Simulation summary

compound & space group & system & theory & remark & result \\
\hline
Hf$_{4}$MnFe$_{3}$ & P4/mmm, No. 123 & (110)-oriented surface, 6.6 Å thick film & DFT-r2SCAN & doubtful & surface energy σ 2.05 J m⁻² \\
MgPt$_{2}$In & I4/mmm, No. 139 & - & PET-OMat-S (machine-learned potential) & - & volume per atom 16.9 A^3/atom \\
BaMg$_{2}$AuZn & I4mm, No. 107 & - & MS1 & doubtful: it includes the strain energy of another functional's geometry & formation energy from the elements -0.41 eV/atom \\
SrPuO4 & R-3m & (11-20) surface, 3.9 Å film & DFT-PBEsol & - & total magnetic moment per atom 0.33 Bohr magnetons per atom \\
In8Al4P6Sb3As3 & Cm & - & DFT-HSE06 & doubtful: it includes the strain energy of another functional's geometry & mixing energy relative to In$_{4}$Al$_{2}$P$_{3}$As$_{3}$ and In$_{4}$Al$_{2}$P$_{3}$Sb$_{3}$ in the P3m1 structure 4.081 meV/atom \\
B2 IrAl & - & Bi substituting for Al, 1 in 16 & DFT (LDA) & - & N(E) within ~0.4 eV of E$_{F}$ 0.518 states/eV per atom \\
PtCoO$_{2}$ delafossite & - & Ca at the Pt position ($\mathrm{Ca_{Pt}}$), 14.3% Ca doping & DFT-r2SCAN & - & N(E) within ~0.4 eV of E$_{F}$ 0.122 states/eV per atom \\
PbSn2Te3 & Immm & (010) surface, 15.9 Å film & DFT-HSE06 & - & calculated band-gap energy 0.79 eV \\